Relaxed structures from a DFT study of Mg on Al's site next to Y on Al's site in Al2O3 (R-3c)

They can include metastable forms, forms that only their symmetry keeps from distorting, and reference structures, such as a clean host or a free molecule. Many lattices were held, and may come from another functional. Learned potentials proposed many of the starting structures, and made any amorphous part.

A supercell with the defect (74 Al, 1 Mg, 114 O and 1 Y atoms, charge +1, net moment 2 μB), relaxed in HSE06:
190
Lattice="4.7596 10.9917 -4.3321 7.1393 -9.6178 -4.3321 -11.8989 -1.374 -4.3321" pbc="T T T"
Al 0.011 -0.034 -11.116
Al 0.019 -2.777 -10.622
Al -2.386 1.37 -10.614
Al 2.393 1.375 -10.589
O -3.133 -5.411 -9.756
O -0.927 -4.135 -9.76
O -3.112 -2.913 -9.805
O 1.655 -2.853 -9.757
O -0.673 -1.276 -9.784
O 4.046 -1.258 -9.759
O -3.213 -0.062 -9.799
O 1.483 -0.009 -9.76
O 6.224 0.001 -9.763
O 4.04 1.262 -9.751
O -3.098 2.866 -9.757
O -3.109 5.383 -9.753
O -0.745 1.249 -9.704
O 1.647 2.838 -9.736
O -0.924 4.107 -9.738
Al -2.31 -1.464 -9.055
Al -4.789 -5.528 -8.903
Al -0.004 -5.498 -8.898
Al 2.417 -1.392 -8.914
Al 7.135 -1.376 -8.917
Al 4.764 2.746 -8.9
Al -4.753 2.795 -8.928
Al 0.009 2.77 -8.875
Al -2.395 6.867 -8.907
Al -2.423 -4.217 -8.483
Al 0.13 0.016 -8.469
Al -4.767 -8.261 -8.422
Al 2.376 -4.121 -8.423
Al 4.771 0.004 -8.425
Al 9.509 -0.003 -8.432
Al -2.385 4.145 -8.42
Al 2.39 4.102 -8.416
Al -4.754 8.254 -8.435
Y -4.701 -0.083 -8.071
O -1.565 -2.696 -7.752
O -1.609 0.065 -7.753
O -3.85 -9.629 -7.567
O -6.409 -8.371 -7.572
O -1.664 -8.358 -7.568
O -4.04 -6.793 -7.573
O 0.721 -6.757 -7.59
O -6.223 -5.513 -7.583
O -1.468 -5.509 -7.584
O 3.293 -5.481 -7.563
O -4.03 -4.311 -7.582
O 0.714 -4.222 -7.579
O 5.489 -4.235 -7.576
O -6.364 -2.619 -7.597
O 3.105 -2.636 -7.587
O 7.862 -2.644 -7.599
O -3.489 -1.744 -7.554
O 0.926 -1.375 -7.59
O 5.673 -1.393 -7.604
O 10.443 -1.374 -7.594
O -6.702 -0.1 -7.559
O 3.114 -0.117 -7.587
O 7.862 -0.119 -7.59
O 0.757 1.493 -7.581
O 5.492 1.486 -7.582
O 10.265 1.479 -7.6
O 3.312 2.746 -7.58
O 8.067 2.73 -7.58
O -6.215 2.752 -7.582
O -1.419 2.804 -7.56
O 0.749 4.012 -7.565
O 5.485 4.016 -7.589
O -4.044 4.107 -7.595
O -6.413 5.611 -7.586
O -1.65 5.618 -7.575
O 3.115 5.597 -7.58
O -3.827 6.899 -7.585
O -6.4 8.119 -7.604
O -1.638 8.15 -7.604
O -4.033 9.731 -7.577
O -3.898 1.753 -7.545
O 0.922 6.835 -7.526
Al 9.512 -2.754 -6.782
Al -7.148 -6.879 -6.738
Al -2.389 -6.883 -6.727
Al 2.367 -6.857 -6.728
Al -4.738 -2.887 -6.675
Al 4.754 -2.759 -6.742
Al 0.064 -2.742 -6.679
Al -7.208 1.422 -6.712
Al 2.402 1.376 -6.733
Al 7.129 1.362 -6.704
Al -4.752 5.541 -6.744
Al -0.005 5.485 -6.717
Al 4.764 5.496 -6.741
Al -2.378 9.62 -6.744
Al -2.349 1.535 -6.647
Al 2.378 -9.609 -6.253
Al -4.763 -5.549 -6.251
Al -0.012 -5.499 -6.254
Al -7.19 -1.366 -6.265
Al 2.391 -1.37 -6.257
Al 7.115 -1.398 -6.29
Al -9.554 2.738 -6.259
Al -4.754 2.824 -6.251
Al 4.775 2.757 -6.255
Al -2.369 6.873 -6.26
Al 7.145 6.87 -6.264
Al 4.751 -5.503 -6.245
Al 0.038 2.77 -6.243
Al 2.372 6.86 -6.241
Mg -2.423 -1.418 -5.895
O -5.435 -1.43 -5.544
O 6.365 0.063 -5.465
O -3.184 0.269 -5.461
O -5.689 1.385 -5.462
O 4.03 -9.733 -5.428
O 1.646 -8.132 -5.415
O 6.402 -8.145 -5.422
O -0.924 -6.875 -5.416
O 3.831 -6.875 -5.407
O -3.113 -5.651 -5.403
O 1.641 -5.61 -5.418
O 6.397 -5.627 -5.406
O -5.529 -4.053 -5.418
O -0.741 -3.999 -5.427
O 4.035 -4.018 -5.413
O 1.494 -2.764 -5.415
O 6.214 -2.767 -5.42
O -8.061 -2.744 -5.42
O -10.255 -1.487 -5.407
O -0.6 -1.483 -5.424
O 4.027 -1.504 -5.423
O -7.893 0.118 -5.376
O 1.661 0.118 -5.423
O -10.458 1.361 -5.407
O -0.916 1.384 -5.427
O 3.827 1.377 -5.43
O -7.893 2.643 -5.409
O 1.659 2.637 -5.405
O -3.102 2.723 -5.369
O 6.428 2.681 -5.444
O -0.719 4.24 -5.401
O 4.033 4.234 -5.411
O -5.5 4.259 -5.404
O -3.303 5.522 -5.405
O 1.463 5.487 -5.396
O 6.21 5.513 -5.424
O -0.731 6.756 -5.416
O 4.027 6.76 -5.42
O 1.648 8.358 -5.422
O 6.415 8.352 -5.422
O 3.832 9.617 -5.428
O -3.393 -2.927 -5.324
Al 4.754 -8.252 -4.581
Al 2.392 -4.137 -4.572
Al -9.534 -0.004 -4.563
Al -4.785 0.033 -4.562
Al 0.024 0.009 -4.568
Al 4.71 -0.016 -4.606
Al 2.382 4.121 -4.566
Al 4.76 8.245 -4.593
Al -2.377 -4.185 -4.539
Al -2.371 4.169 -4.547
Al 2.378 -6.884 -4.084
Al 4.768 -2.752 -4.093
Al 0.011 -2.747 -4.073
Al -7.165 1.373 -4.083
Al -2.405 1.407 -4.061
Al 2.378 1.37 -4.083
Al 0.003 5.492 -4.087
Al 4.759 5.497 -4.097
Al -4.738 -2.8 -4.048
O 3.105 -5.394 -3.251
O 0.924 -4.122 -3.254
O -1.655 -2.859 -3.262
O -4.022 -1.257 -3.289
O 3.243 -0.056 -3.268
O -6.216 0.001 -3.268
O -1.479 -0.007 -3.288
O 0.717 1.258 -3.252
O 3.108 5.381 -3.25
O 3.119 -2.871 -3.246
O 0.718 -1.265 -3.232
O -4.049 1.275 -3.237
O -1.655 2.864 -3.233
O 3.065 2.874 -3.237
O 0.906 4.12 -3.237
Al -2.38 -1.377 -2.406
Al 2.363 -1.397 -2.409
Al -0.01 2.742 -2.401
Al 0.001 -0.005 -1.926
